Simulation summary

Formula, Space group, System, Theory, Result
epsilon-Cu3Sn, "Pmmn, #59", "under biaxial strain of +3.6% in the (001) plane, other dimensions fixed", PBE+D3(BJ), density of states N(E) averaged over approximately E_F ± 0.2 eV 0.273 states/eV per atom
rubidium bismuth zirconium oxide RbBiZr2O6, "P4/mmm, #123", -, MACE-MPA-0+D3(BJ) (machine-learned potential), formation energy per atom -2.68 eV per atom
TiGeO4, "Cmmm, #65", using the SiGeO4 cell parameters, GGA-PBEsol, lowest zone-centre optic mode frequency (negative when imaginary) -127.1 cm-1; average electronic part of the relative permittivity 5.583; n_∞ (orientational average) 2.363
HTaO3, "R-3c, #167", pressurized to 4 GPa, GGA-PBE, average volume per atom 9.0 Å^3/atom